DFT results

intergranular diffusion of Pt along the Σ5 (210)[001] symmetrical tilt boundary in fcc Ir by DFT (r2SCAN) (remark: this method missed its lab check) -> Pt_Ir–V_Ir pair migration barrier along [001] 1.79 eV, Pt_Ir–V_Ir pair migration barrier along [1$\bar{2}$0] 1.93 eV, Pt interstitial/interstitialcy migration energy, [001] direction 1.56 eV, Pt interstitial/interstitialcy migration energy, [1$\bar{2}$0] direction 2.09 eV